DFT results

- sulvanite Cu3NbSe4 [P-43m]: r2SCAN+rVV10 magnetization M 0.00 μ_B/atom
- NaBa2Cu3S5 [C2/m], neutral Cu vacancy: DFT-r2SCAN vacancy-induced change in total magnetic moment 0.00 μB
- Cu2GaAlS4 [I-4], (101) surface: r2SCAN+rVV10 surface energy per unit area 0.73 J m-2
- NaSrFeF6 [P2_12_12_1]: r2SCAN+U bulk modulus 42 GPa